r²SCAN gives Ni$_{5}$RuAl$_{6}$ (space group Cmmm) an elastic Debye temperature of 462.2 K. r²SCAN predicts that orthorhombic URh2Ga2 (space group Fmmm) (remark: doubtful) has an elastic Debye temperature of 271.2 K. PET-OMAD-S (machine-learned potential) predicts that In$_{2}$Ga$_{4}$AsPSb$_{4}$ (space group Cm) has an elastic Debye temperature of 224.1 K. r²SCAN gives Rb6O2ClBr (space group Cmmm) an elastic Debye temperature of 167.2 K.